DFT results

* orthorhombic Ta2CN(110) (space group Cmc2_1), 8.2 Å film: PBEsol vacuum work function 3.08 eV
* Cu8Pd, film, in (100) orientation,, about 12 Å thick ({110} on the underlying cubic axes): MS-PBEl vacuum work function 4.33 eV
* MgAg3 (space group P63/mmc), (0001) surface, 7.1 Å film: BEEF-vdW vacuum work function 4.38 eV
* NiRb2S2, film, in (010) orientation,, about 11 Å thick (on the ordered crystal's own axes), with Te for the outermost S: PBEsol vacuum work function 3.73 eV